Relaxed structures from a DFT study of interstitial H in amorphous In-Ti oxide (In:Ti = 5:1)

They can include metastable forms and reference structures, such as a clean host or a free molecule. Learned potentials proposed many of the starting structures, and made any amorphous part.

A periodic cell (HIn50O95Ti10, charge -1), relaxed in HSE06:
156
Lattice="12.5482 0 0 0 12.5482 0 0 0 12.5482" pbc="T T T"
Ti 9.469 1.004 0.028
O 7.324 1.4 0.175
In 8.329 8.926 0.24
In 2.692 12.001 0.2
O 11.007 5.108 0.34
Ti 0.431 5.296 0.338
In 1.656 8.411 0.257
O 11.405 1.405 0.374
O 9.063 6.94 0.469
O 12.027 7.745 0.48
O 1.904 6.277 0.632
Ti 5.263 9.4 0.558
O 11.8 10.945 0.575
In 5.884 12.464 0.677
O 6.981 10.533 0.751
O 9.44 2.937 0.924
O 3.863 8.155 0.877
O 4.074 0.929 1.069
In 7.094 5.875 1.079
O 4.37 10.843 1.099
O 6.575 8.03 1.361
O 4.987 5.669 1.478
O 9.251 0.244 1.665
In 11.262 3.071 1.933
O 3.255 3.416 1.878
In 11.403 9.357 1.853
In 12.171 12.47 1.918
In 10.2 6.2 2.044
O 9.302 9.569 2.015
In 7.852 2.1 2.086
O 0.259 4.461 2.076
O 1.694 12.08 2.129
O 1.076 8.974 2.245
O 6.988 3.979 2.428
In 8.113 11.178 2.63
O 6.703 0.306 2.661
In 3.868 7.262 2.768
In 3.236 1.115 2.946
In 4.981 4.009 2.862
O 8.216 6.28 2.947
O 11.484 1.42 3.219
O 11.094 7.658 3.249
In 2.205 10.424 3.287
In 1.918 4.259 3.419
O 10.28 4.473 3.361
O 2.122 6.349 3.353
O 11.797 10.879 3.487
In 7.041 7.946 3.564
O 3.811 9.164 3.623
O 1.705 2.194 3.749
O 6.733 9.98 3.785
In 0.641 7.622 3.885
O 4.968 2.083 4.017
O 5.373 6.703 4.073
O 8.344 2.32 4.205
O 3.524 11.947 4.18
In 8.194 4.626 4.306
O 3.839 4.495 4.55
O 8.579 12.07 4.601
In 6.701 0.967 4.676
In 10.052 1.058 4.693
In 5.022 10.506 4.739
O 1.125 9.407 4.991
In 11.318 4.602 5.237
In 10.174 7.619 5.225
O 0.902 12.28 5.223
O 8.139 7.985 5.321
Ti 12.271 10.841 5.273
O 0.843 4.144 5.391
O 12.176 6.585 5.413
In 0.649 1.913 5.483
O 6.633 4.815 5.633
O 11.062 2.564 5.788
Ti 4.658 6.025 5.776
In 4.361 2.887 5.901
O 9.608 5.641 5.857
O 10.835 9.468 5.92
O 10.909 12.108 6.022
O 5.743 12.191 5.956
O 2.883 6.723 6.084
In 2.763 12.055 6.209
O 3.709 10.244 6.335
In 9.143 10.937 6.321
O 2.738 1.698 6.443
O 5.289 7.401 6.633
O 6.251 2.125 6.668
In 1.123 5.71 6.835
In 2.469 8.705 6.767
O 4.569 4.555 7.157
In 7.108 7.987 7.213
O 0.369 10.639 7.227
O 8.307 9.573 7.534
O 8.041 12.432 7.456
Ti 6.385 0.441 7.612
O 0.342 1.61 7.572
In 6.984 4.073 7.552
O 0.783 7.666 7.664
O 11.776 4.747 7.866
In 10.879 2.788 8.026
O 9.013 3.791 7.973
In 11.75 9.083 7.999
In 11.899 12.259 8.116
In 9.785 5.736 8.176
O 2.256 12.258 8.252
Ti 2.199 1.511 8.393
O 7.585 6.31 8.443
O 10.334 0.938 8.582
O 10.299 7.711 8.56
O 1.982 5.264 8.738
O 5.271 11.886 8.699
O 3.942 2.077 8.779
O 5.991 9.106 8.842
H 4.257 6.402 8.918
O 2.83 9.082 8.867
O 10.559 10.652 8.945
In 4.087 4.413 9.227
O 6.754 1.31 9.335
O 6.268 4.238 9.516
In 8.991 9.225 9.47
In 8.697 0.33 9.617
In 1.347 7.465 9.672
O 1.485 2.437 9.778
In 0.479 4.362 9.848
In 4.509 7.988 9.77
In 1.893 10.764 9.836
Ti 6.052 10.631 9.916
O 0.207 9.288 9.981
O 7.796 10.925 10.013
Ti 4.681 0.701 10.137
O 0.132 12.2 10.179
O 11.395 3.118 10.274
O 9.519 5.681 10.345
Ti 7.321 6.158 10.386
O 3.151 12.45 10.627
O 7.857 7.861 10.721
O 0.013 6.213 10.812
O 8.887 2.163 10.931
In 6.838 2.787 11.005
O 5.674 6.539 11.091
O 2.832 7.525 11.072
In 11.393 10.734 11.074
In 0.103 1.564 11.184
O 3.561 4.38 11.229
O 5.678 12.047 11.177
O 4.892 2.063 11.338
O 5.239 9.454 11.296
O 10.008 9.142 11.397
O 9.8 12.267 11.378
In 9.771 3.972 11.515
In 10.693 7.099 11.474
O 7.553 4.747 11.862
O 1.946 10.268 11.905
O 0.94 3.886 12.002
In 3.879 6.116 12.282
In 3.093 2.723 12.429
O 1.628 1.268 12.527

A periodic cell (HIn50O95Ti10, charge -1), relaxed in r2SCAN:
156
Lattice="12.5482 0 0 0 12.5482 0 0 0 12.5482" pbc="T T T"
Ti 9.491 1.018 0.02
O 7.308 1.465 0.209
In 2.71 11.916 0.188
O 11.448 1.452 0.344
O 11.032 5.027 0.319
Ti 0.44 5.272 0.336
In 1.607 8.393 0.293
In 8.33 8.906 0.321
O 9.048 6.889 0.463
O 1.902 6.306 0.591
O 11.895 7.643 0.567
Ti 5.284 9.414 0.633
O 11.625 10.948 0.623
In 5.897 12.488 0.706
O 7.004 10.545 0.818
O 9.433 2.963 0.918
O 3.875 8.149 0.876
O 4.089 0.962 1.047
In 7.159 5.846 1.141
O 4.374 10.867 1.151
O 6.575 8.018 1.406
O 4.998 5.725 1.54
O 9.271 0.256 1.68
In 11.274 3.095 1.928
O 3.263 3.424 1.884
In 11.371 9.358 1.919
In 12.121 12.482 1.913
In 10.292 6.236 2
In 7.883 2.116 2.122
O 0.273 4.51 2.107
O 1.66 12.13 2.087
O 9.246 9.495 2.155
O 1.027 8.981 2.256
O 7.016 4.015 2.452
O 6.715 0.322 2.697
In 8.141 11.21 2.677
In 3.926 7.273 2.815
In 3.23 1.149 2.925
In 4.995 3.992 2.883
O 8.273 6.314 2.988
O 11.462 1.437 3.22
O 2.156 6.352 3.314
O 11.098 7.67 3.3
In 2.152 10.476 3.281
O 10.3 4.501 3.35
In 1.946 4.27 3.452
O 3.787 9.215 3.536
O 11.793 10.911 3.503
In 7.105 7.995 3.568
O 1.647 2.201 3.696
O 6.766 10.022 3.844
In 0.661 7.601 3.884
O 4.972 2.108 4.02
O 3.516 11.961 4.121
O 8.373 2.352 4.228
In 8.224 4.649 4.338
O 5.355 6.937 4.317
O 3.887 4.552 4.595
In 6.708 0.967 4.727
In 10.067 1.077 4.734
In 4.998 10.512 4.69
O 8.572 12.095 4.665
O 1.101 9.405 4.957
In 11.377 4.612 5.193
In 10.151 7.619 5.231
Ti 12.305 10.886 5.299
O 0.995 12.25 5.271
O 0.914 4.16 5.431
O 12.202 6.581 5.42
O 8.088 7.918 5.372
In 0.712 1.902 5.509
O 6.642 4.826 5.665
O 11.127 2.587 5.783
O 9.665 5.637 5.91
Ti 4.563 6.106 5.881
In 4.44 2.924 5.955
O 2.83 6.844 6.041
O 10.813 9.452 5.961
O 10.941 12.109 6.049
O 5.525 12.29 5.978
In 3.005 12.148 6.239
O 3.724 10.21 6.312
O 2.758 1.753 6.381
In 9.154 10.935 6.41
O 6.373 2.167 6.603
In 2.26 8.856 6.744
In 1.155 5.751 6.865
O 4.426 4.581 7.246
O 5.165 7.196 7.164
In 7.044 7.957 7.233
O 0.388 10.544 7.24
In 7.144 4.022 7.519
O 8.479 9.372 7.546
O 7.929 12.337 7.452
O 0.372 1.595 7.603
Ti 6.289 0.506 7.68
O 0.683 7.68 7.672
O 11.912 4.794 7.929
In 11.023 2.762 8.016
O 9.157 3.755 7.98
In 11.648 9.073 8.033
In 11.991 12.25 8.123
In 9.868 5.723 8.208
O 2.205 12.233 8.236
Ti 2.364 1.525 8.399
O 4.288 1.61 8.395
O 7.704 6.254 8.396
O 10.359 0.914 8.515
O 5.324 11.79 8.733
O 2.145 5.548 8.829
O 2.775 9.076 8.815
O 10.396 7.634 8.943
O 6.113 9.166 8.868
O 10.527 10.678 8.958
O 6.859 1.31 9.306
In 4.243 4.708 9.331
O 6.362 4.152 9.448
In 8.921 9.172 9.547
In 8.751 0.282 9.563
O 1.655 2.69 9.63
In 1.331 7.507 9.68
In 4.48 8.232 9.692
In 0.583 4.456 9.822
In 1.851 10.751 9.865
H 2.869 1.046 10.016
O 0.162 9.301 9.995
Ti 4.554 0.585 10.052
Ti 6.109 10.702 10.055
O 7.884 10.912 10.078
O 11.49 3.122 10.226
O 0.15 12.226 10.199
Ti 7.279 6.069 10.29
O 5.299 6.412 10.328
O 9.439 5.578 10.376
O 3.489 11.709 10.742
O 7.694 7.732 10.809
O 8.903 2.151 10.93
O 0.029 6.22 10.861
In 6.807 2.71 10.998
O 2.878 7.622 11.041
In 0.187 1.634 11.125
In 11.388 10.737 11.1
O 4.809 2.047 11.174
O 5.875 12.157 11.202
O 3.631 4.438 11.293
In 10.659 7.086 11.396
O 9.938 9.133 11.447
O 5.327 9.424 11.371
O 9.832 12.282 11.373
In 9.871 3.892 11.476
O 7.248 4.838 11.828
O 0.984 3.842 12.012
O 1.654 10.255 12.013
O 1.759 1.205 12.326
In 3.894 6.211 12.283
In 3.161 2.724 12.411

A periodic cell (HIn50O95Ti10, charge -1), relaxed in HSE06:
156
Lattice="12.5482 0 0 0 12.5482 0 0 0 12.5482" pbc="T T T"
Ti 9.497 1.03 0.016
O 7.308 1.476 0.196
In 2.724 11.918 0.191
O 11.455 1.444 0.341
O 11.036 5.073 0.324
Ti 0.437 5.256 0.333
In 1.574 8.396 0.3
In 8.339 8.912 0.341
O 9.05 6.904 0.488
O 11.923 7.715 0.533
O 1.875 6.308 0.604
Ti 5.288 9.413 0.644
O 11.643 10.946 0.617
In 5.907 12.491 0.688
O 7.003 10.537 0.82
O 9.454 2.968 0.916
O 3.882 8.146 0.88
O 4.096 0.946 1.067
In 7.13 5.859 1.139
O 4.39 10.86 1.143
O 6.581 8.023 1.418
O 4.983 5.721 1.529
O 9.249 0.263 1.646
In 11.274 3.072 1.94
O 3.274 3.42 1.882
In 11.375 9.361 1.916
In 12.136 12.466 1.91
In 10.25 6.218 2.026
In 7.882 2.119 2.102
O 0.28 4.462 2.081
O 9.269 9.537 2.136
O 1.668 12.117 2.088
O 1.031 8.975 2.275
O 7.001 4.005 2.443
O 6.72 0.331 2.682
In 8.121 11.208 2.675
In 3.896 7.286 2.812
In 3.241 1.145 2.939
In 4.991 4 2.889
O 8.242 6.3 2.992
O 11.451 1.412 3.201
O 2.141 6.351 3.332
O 11.091 7.654 3.286
In 2.148 10.47 3.291
In 1.944 4.266 3.445
O 10.305 4.497 3.355
O 11.81 10.898 3.509
In 7.062 7.973 3.6
O 3.782 9.221 3.559
O 1.675 2.204 3.726
O 6.737 10.006 3.835
In 0.653 7.611 3.896
O 4.973 2.108 4.028
O 3.493 11.967 4.149
O 8.38 2.339 4.206
In 8.22 4.634 4.329
O 5.332 6.879 4.269
O 3.883 4.529 4.596
O 8.579 12.091 4.643
In 6.713 0.978 4.709
In 10.073 1.07 4.725
In 4.989 10.536 4.705
O 1.102 9.411 4.977
In 11.369 4.616 5.203
In 10.15 7.621 5.226
Ti 12.282 10.882 5.306
O 0.948 12.263 5.274
O 0.898 4.173 5.427
O 12.199 6.586 5.418
O 8.097 7.936 5.372
In 0.719 1.923 5.526
O 6.667 4.784 5.667
O 11.131 2.584 5.771
O 9.671 5.646 5.899
Ti 4.554 6.086 5.87
In 4.437 2.913 5.961
O 10.806 9.449 5.958
O 10.918 12.099 6.038
O 5.601 12.27 5.962
O 2.836 6.831 6.065
In 2.897 12.124 6.242
O 3.698 10.235 6.314
O 2.763 1.738 6.403
In 9.136 10.936 6.385
O 6.361 2.154 6.611
In 2.293 8.833 6.752
In 1.142 5.759 6.868
O 5.221 7.21 7.037
O 4.423 4.585 7.241
O 0.357 10.571 7.232
In 7.071 7.961 7.253
O 7.947 12.348 7.448
In 7.157 4 7.521
O 0.367 1.592 7.601
O 8.445 9.419 7.556
Ti 6.309 0.485 7.663
O 0.699 7.694 7.674
O 11.909 4.787 7.931
In 11.026 2.76 8.013
O 9.171 3.766 7.968
In 11.664 9.083 8.034
In 11.986 12.257 8.137
In 9.867 5.726 8.217
O 2.187 12.236 8.255
Ti 2.373 1.517 8.415
O 4.279 1.592 8.416
O 7.713 6.258 8.4
O 10.364 0.919 8.523
O 5.354 11.799 8.739
O 2.13 5.546 8.827
O 2.775 9.071 8.833
O 10.384 7.65 8.88
O 6.072 9.165 8.881
O 10.545 10.666 8.985
O 6.886 1.31 9.288
In 4.254 4.734 9.328
O 6.363 4.149 9.437
In 8.946 9.177 9.54
In 8.754 0.292 9.562
O 1.647 2.68 9.618
In 1.326 7.506 9.684
In 0.585 4.451 9.818
In 4.463 8.265 9.771
In 1.849 10.75 9.885
H 2.876 1.045 10.024
O 0.175 9.306 9.997
Ti 6.131 10.699 10.047
Ti 4.557 0.574 10.051
O 7.889 10.908 10.062
O 11.506 3.116 10.233
O 0.142 12.225 10.211
Ti 7.267 6.086 10.288
O 5.298 6.423 10.283
O 9.464 5.591 10.388
O 3.485 11.719 10.738
O 7.696 7.724 10.792
O 8.908 2.181 10.942
O 0.023 6.219 10.852
In 6.813 2.708 10.974
In 0.202 1.627 11.131
O 2.862 7.601 11.057
In 11.373 10.741 11.102
O 4.826 2.027 11.177
O 5.872 12.144 11.193
O 3.653 4.431 11.291
In 10.664 7.085 11.433
O 9.928 9.123 11.444
O 5.348 9.438 11.391
O 9.82 12.301 11.371
In 9.903 3.902 11.471
O 7.228 4.883 11.82
O 0.985 3.859 11.999
O 1.694 10.248 12.023
O 1.785 1.213 12.316
In 3.85 6.191 12.306
In 3.197 2.71 12.414

A periodic cell (HIn50O95Ti10, charge -1), relaxed in r2SCAN:
156
Lattice="12.5482 0 0 0 12.5482 0 0 0 12.5482" pbc="T T T"
O 1.671 1.303 0.028
Ti 9.505 0.983 0.08
O 7.337 1.371 0.215
In 1.846 8.509 0.282
In 2.729 12.034 0.257
O 11.442 1.429 0.365
O 11.02 4.923 0.362
Ti 0.41 5.375 0.37
O 9.009 6.854 0.397
In 8.363 8.901 0.366
Ti 5.349 9.425 0.624
O 11.795 10.927 0.597
O 1.883 6.417 0.654
O 11.753 7.507 0.67
O 3.935 8.167 0.835
O 7.026 10.535 0.84
In 5.902 12.453 0.771
O 9.412 2.899 0.918
O 4.116 0.986 1.141
In 7.188 5.81 1.068
O 4.371 10.845 1.163
O 5.059 5.696 1.333
O 6.592 8.023 1.393
O 9.294 0.17 1.693
O 3.326 3.624 1.84
In 11.268 3.134 1.918
In 11.418 9.357 1.911
In 12.208 12.496 1.923
In 10.308 6.283 1.985
In 7.87 2.067 2.138
O 0.268 4.594 2.143
O 1.098 8.994 2.195
O 9.296 9.486 2.16
O 1.728 12.061 2.166
O 7.02 3.981 2.38
O 6.725 0.274 2.736
In 4.049 7.214 2.674
In 8.151 11.158 2.775
In 5.033 4.095 2.925
O 8.317 6.264 2.908
In 3.334 1.055 3.079
O 11.512 1.46 3.212
O 11.171 7.696 3.333
In 2.334 10.396 3.28
In 1.975 4.283 3.411
O 10.306 4.521 3.368
O 2.317 6.363 3.388
O 11.744 10.922 3.485
O 1.713 2.201 3.594
In 7.158 7.91 3.589
O 3.868 9.039 3.644
In 0.756 7.591 3.826
O 5.551 6.457 3.947
O 6.773 9.927 3.876
O 4.996 2.161 4.057
O 8.371 2.235 4.197
O 3.647 11.824 4.201
In 8.226 4.616 4.338
In 10.099 1.063 4.717
O 3.901 4.599 4.674
O 8.617 12.049 4.725
In 6.682 0.95 4.757
O 1.128 9.427 4.91
In 5.07 10.194 4.987
In 11.442 4.648 5.15
Ti 12.292 10.865 5.244
O 0.939 12.269 5.214
In 10.289 7.653 5.274
O 8.215 7.758 5.348
In 0.733 1.927 5.406
O 0.954 4.146 5.383
O 12.384 6.582 5.392
Ti 4.565 6.367 5.685
O 11.135 2.614 5.753
In 4.337 3.025 6.017
O 5.371 8.022 6.022
O 10.874 9.505 6.004
O 9.936 5.756 6.115
O 11.008 12.15 6.086
O 5.693 12.167 6.056
O 2.801 1.59 6.184
O 2.874 6.898 6.25
In 2.859 12.074 6.245
O 3.643 10.224 6.471
In 9.222 11.04 6.542
O 6.261 2.228 6.646
In 2.148 8.892 6.819
O 5.281 5.276 6.94
In 1.208 5.698 6.917
In 7.352 4.237 7.102
In 7.078 7.974 7.155
O 0.479 10.543 7.244
O 0.469 1.802 7.545
O 8.466 9.419 7.529
O 7.968 12.475 7.542
Ti 6.212 0.471 7.679
O 3.149 3.569 7.706
O 0.633 7.681 7.725
In 11.076 2.809 7.987
O 12.053 4.782 8.041
O 9.201 3.793 8.053
In 11.679 9.137 8.073
In 12.196 12.364 8.072
O 2.071 12.408 8.219
Ti 2.432 1.8 8.253
In 10.018 5.746 8.259
O 7.72 6.25 8.304
O 4.313 1.358 8.485
O 10.511 0.94 8.557
O 6.069 9.041 8.818
O 5.369 11.68 8.779
H 6.124 2.869 8.852
O 2.14 5.688 8.929
O 2.75 9.128 8.914
O 10.521 10.714 8.914
O 10.436 7.678 9.025
O 6.213 3.813 9.1
In 4.173 4.723 9.123
O 6.786 1.247 9.448
In 8.804 0.374 9.544
In 8.976 9.213 9.521
In 1.272 7.547 9.743
O 1.762 2.475 9.812
In 4.439 8.205 9.765
In 1.886 10.887 9.831
In 0.743 4.4 9.909
O 5.366 6.321 10.011
Ti 6.177 10.587 10.006
O 0.168 9.361 10.07
O 7.908 10.929 10.058
Ti 4.732 0.578 10.176
Ti 7.328 6.141 10.199
O 0.146 12.219 10.222
O 11.601 3.111 10.259
O 9.445 5.583 10.37
O 7.696 7.758 10.738
O 3.182 12.379 10.697
O 8.921 2.169 10.922
O 0.009 6.216 10.91
In 6.863 2.729 11.113
O 2.904 7.545 11.061
In 11.353 10.777 11.088
In 0.215 1.57 11.172
O 3.631 4.374 11.155
O 4.878 2.045 11.294
O 5.346 9.361 11.348
O 5.75 11.949 11.272
In 9.963 3.865 11.425
In 10.643 7.107 11.383
O 9.825 12.292 11.361
O 9.928 9.159 11.469
O 7.18 4.825 11.667
O 1.979 10.311 11.911
O 1.067 3.969 12.066
In 3.795 6.059 12.26
In 3.157 2.754 12.457

A periodic cell (HIn50O95Ti10, charge -1), relaxed in HSE06:
156
Lattice="12.5482 0 0 0 12.5482 0 0 0 12.5482" pbc="T T T"
Ti 9.515 0.978 0.078
O 7.33 1.381 0.211
In 1.898 8.55 0.31
In 2.742 12.045 0.26
O 11.453 1.405 0.354
O 11.01 4.908 0.353
Ti 0.38 5.38 0.357
O 8.97 6.845 0.394
In 8.378 8.901 0.395
O 1.818 6.469 0.645
Ti 5.368 9.43 0.617
O 11.762 10.899 0.607
O 11.667 7.48 0.703
O 7.032 10.528 0.84
In 5.91 12.457 0.755
O 9.427 2.871 0.924
O 3.945 8.179 0.87
In 7.157 5.817 1.053
O 4.398 10.85 1.124
O 4.119 0.981 1.162
O 5.041 5.721 1.371
O 6.597 8.036 1.392
O 9.277 0.15 1.656
O 3.313 3.644 1.811
In 11.267 3.124 1.92
In 11.408 9.338 1.928
In 12.188 12.466 1.92
In 10.281 6.284 1.983
In 7.869 2.064 2.122
O 0.273 4.562 2.111
O 1.082 8.995 2.204
O 9.289 9.492 2.181
O 1.712 12.057 2.151
O 6.997 3.97 2.365
O 6.725 0.277 2.726
In 4.032 7.251 2.718
In 8.132 11.159 2.775
In 5.014 4.074 2.903
O 8.29 6.256 2.895
In 3.328 1.055 3.088
O 11.489 1.437 3.181
In 2.274 10.414 3.315
In 1.969 4.293 3.403
O 10.313 4.533 3.364
O 2.291 6.377 3.364
O 11.161 7.685 3.351
O 11.766 10.902 3.507
O 1.734 2.214 3.621
In 7.165 7.917 3.589
O 3.827 9.08 3.661
In 0.746 7.602 3.843
O 6.74 9.925 3.871
O 5.534 6.526 3.975
O 4.986 2.161 4.056
O 8.376 2.21 4.171
O 3.605 11.841 4.215
In 8.218 4.602 4.308
O 3.893 4.593 4.631
In 6.673 0.971 4.74
In 10.107 1.058 4.707
O 8.632 12.039 4.703
O 1.122 9.428 4.937
In 5.043 10.251 4.963
In 11.434 4.662 5.153
O 0.912 12.278 5.229
In 10.291 7.667 5.284
O 8.224 7.801 5.34
Ti 12.277 10.866 5.272
In 0.751 1.952 5.426
O 0.941 4.162 5.381
O 12.396 6.588 5.403
O 11.146 2.614 5.731
Ti 4.588 6.366 5.694
In 4.344 3.052 6.017
O 10.881 9.504 6.025
O 5.731 12.175 6.04
O 9.963 5.786 6.127
O 5.359 7.982 6.11
O 10.987 12.141 6.083
O 2.81 1.597 6.212
O 2.884 6.876 6.259
In 2.801 12.077 6.264
O 3.63 10.247 6.458
In 9.204 11.037 6.51
O 6.263 2.219 6.638
O 5.324 5.197 6.84
In 2.189 8.872 6.832
In 1.199 5.716 6.924
In 7.37 4.232 7.077
In 7.099 7.982 7.162
O 0.463 10.563 7.248
O 0.466 1.798 7.545
O 8.464 9.442 7.532
O 7.979 12.479 7.537
Ti 6.241 0.467 7.665
O 3.187 3.563 7.729
O 0.667 7.697 7.747
In 11.077 2.8 7.965
O 9.218 3.794 8.017
O 12.049 4.773 8.042
In 11.705 9.138 8.095
In 12.199 12.369 8.089
O 2.059 12.416 8.239
Ti 2.45 1.802 8.26
In 10.019 5.745 8.256
O 7.737 6.235 8.265
O 4.298 1.339 8.507
O 10.513 0.939 8.556
H 6.153 2.869 8.849
O 6.073 9.058 8.832
O 5.414 11.694 8.776
O 2.123 5.672 8.948
O 2.774 9.126 8.933
O 10.437 7.679 9.008
O 10.549 10.687 8.963
O 6.216 3.813 9.093
In 4.164 4.697 9.17
O 6.798 1.26 9.428
In 8.806 0.383 9.546
In 8.993 9.212 9.515
O 1.763 2.487 9.794
In 1.292 7.543 9.769
In 4.463 8.196 9.781
In 1.893 10.883 9.845
In 0.714 4.403 9.902
O 5.383 6.314 9.898
Ti 6.2 10.585 9.998
O 7.917 10.922 10.044
O 0.197 9.359 10.083
Ti 4.751 0.561 10.171
Ti 7.315 6.119 10.157
O 0.148 12.211 10.234
O 11.61 3.092 10.262
O 9.45 5.561 10.361
O 7.7 7.712 10.673
O 3.22 12.346 10.698
O 8.915 2.176 10.931
O 12.531 6.233 10.911
In 6.862 2.734 11.109
O 2.937 7.531 11.077
In 11.347 10.77 11.093
In 0.226 1.559 11.164
O 3.69 4.382 11.206
O 4.888 2.025 11.287
O 5.777 11.948 11.259
In 9.981 3.851 11.411
In 10.61 7.092 11.389
O 5.378 9.357 11.355
O 9.824 12.303 11.353
O 9.908 9.141 11.473
O 7.149 4.835 11.652
O 1.976 10.329 11.929
O 1.076 4.022 12.043
In 3.72 6.041 12.341
O 1.703 1.314 12.536
In 3.185 2.742 12.453

A periodic cell (In50O95Ti10), relaxed in r2SCAN:
155
Lattice="12.5482 0 0 0 12.5482 0 0 0 12.5482" pbc="T T T"
Ti 9.464 0.98 0.036
O 1.619 1.238 0.024
O 7.272 1.404 0.198
In 2.686 11.968 0.25
O 11.4 1.415 0.309
O 11.014 4.945 0.31
Ti 0.425 5.309 0.323
In 1.705 8.438 0.279
In 8.34 8.919 0.33
O 9.024 6.885 0.402
O 1.89 6.335 0.648
O 11.808 7.557 0.609
Ti 5.298 9.403 0.648
O 11.753 10.925 0.561
O 3.885 8.141 0.835
In 5.877 12.446 0.755
O 9.394 2.91 0.916
O 6.987 10.533 0.855
O 4.08 0.947 1.126
In 7.171 5.86 1.09
O 4.339 10.83 1.175
O 5.033 5.675 1.36
O 6.587 8.017 1.407
O 9.234 0.212 1.684
In 11.308 3.079 1.833
O 3.314 3.517 1.891
In 10.367 6.297 1.914
In 11.4 9.375 1.898
In 12.21 12.475 1.889
In 7.846 2.066 2.116
O 0.307 4.517 2.065
O 9.28 9.517 2.121
O 1.074 8.97 2.219
O 1.714 12.035 2.167
O 7.049 4.014 2.476
O 6.704 0.311 2.739
In 3.947 7.193 2.682
In 8.129 11.175 2.749
In 5.018 4.088 2.908
O 8.358 6.303 2.909
In 3.313 1.065 3.067
O 11.483 1.429 3.163
O 10.449 4.51 3.251
O 11.127 7.698 3.299
In 2.32 10.369 3.277
In 1.955 4.26 3.407
O 2.211 6.362 3.42
O 11.748 10.906 3.472
O 1.667 2.174 3.599
In 7.11 7.918 3.592
O 3.894 9.043 3.626
O 5.517 6.459 3.907
In 0.658 7.585 3.867
O 6.798 9.943 3.909
O 5.003 2.172 4.071
In 8.492 4.563 4.09
O 8.375 2.377 4.238
O 3.627 11.828 4.188
O 3.84 4.589 4.618
In 10.099 1.042 4.683
O 8.57 12.121 4.709
In 6.681 0.961 4.771
O 1.125 9.382 4.925
In 5.065 10.255 4.951
In 11.433 4.582 5.167
In 10.185 7.58 5.218
Ti 12.282 10.843 5.241
O 0.939 12.238 5.22
In 0.73 1.893 5.412
O 0.945 4.155 5.389
O 12.177 6.563 5.436
O 8.145 7.722 5.365
Ti 4.626 6.278 5.647
O 11.132 2.559 5.729
O 9.587 5.456 5.773
O 10.809 9.448 5.95
In 4.351 3.046 6.004
O 5.341 7.921 6.046
O 10.982 12.112 6.048
O 5.644 12.2 6.047
O 2.795 1.606 6.19
In 2.873 12.07 6.245
O 2.92 6.79 6.289
O 3.653 10.206 6.446
In 9.201 11.009 6.531
O 6.297 2.224 6.644
O 5.579 5.036 6.612
In 2.2 8.829 6.793
In 1.194 5.673 6.92
In 7.027 7.921 7.192
O 0.432 10.516 7.216
O 0.447 1.783 7.535
O 8.353 9.427 7.508
O 7.939 12.425 7.527
In 7.137 3.946 7.628
Ti 6.196 0.445 7.712
O 3.25 3.571 7.74
O 0.646 7.65 7.674
O 11.888 4.773 7.899
In 11.047 2.752 7.967
O 9.138 3.708 7.976
In 11.644 9.088 8
In 12.172 12.326 8.048
Ti 2.434 1.761 8.232
In 9.856 5.678 8.195
O 2.04 12.387 8.204
O 7.645 6.18 8.32
O 10.471 0.889 8.522
O 4.29 1.287 8.462
O 10.351 7.614 8.836
O 6.014 8.982 8.848
O 5.367 11.632 8.774
O 2.058 5.606 8.946
O 2.706 9.117 8.888
O 10.463 10.663 8.861
In 4.108 4.564 9.345
O 6.796 1.219 9.414
In 8.78 0.3 9.53
O 6.227 4.076 9.465
In 8.927 9.135 9.475
In 1.218 7.512 9.711
O 1.748 2.465 9.772
In 4.356 8.221 9.806
In 1.827 10.843 9.828
In 0.643 4.364 9.879
O 0.101 9.318 10.013
Ti 6.158 10.542 10.015
O 7.89 10.857 10.079
Ti 4.686 0.527 10.169
O 11.538 3.074 10.199
Ti 7.189 6.036 10.25
O 5.194 6.34 10.214
O 0.101 12.188 10.195
O 9.413 5.534 10.331
O 7.638 7.674 10.736
O 3.148 12.306 10.69
O 8.889 2.136 10.914
O 12.507 6.184 10.869
In 6.796 2.703 11.035
In 11.308 10.735 11.049
In 0.199 1.549 11.137
O 2.789 7.559 11.072
O 4.798 2.007 11.251
O 3.553 4.343 11.311
O 5.742 11.938 11.259
In 9.903 3.847 11.429
In 10.605 7.05 11.367
O 9.902 9.099 11.402
O 5.304 9.359 11.377
O 9.779 12.249 11.36
O 7.21 4.831 11.782
O 1.9 10.257 11.912
O 0.978 3.868 12.01
In 3.833 6.12 12.238
In 3.119 2.683 12.504
